DFT results

With PBE+D3(BJ), we obtain for a 2D form of WSTe [P$\bar{3}$m1] (5 layers) an average nearest-neighbor distance ⟨d$_{NN}$⟩ of 2.523 Å, a thickness d from the bottommost to the topmost atom of 29.41 Å and a mean layer spacing of 6.501 Å.
Calculations on a sheet of Ta2V2TeSe7 with DFT (PBEsol) yield an average DOS within approximately ±0.4 eV of the Fermi level of 0.531 states/eV per atom, a spin polarization around the Fermi energy of 18.21 % and a maximum site-projected spin moment of 1.203 Bohr magnetons.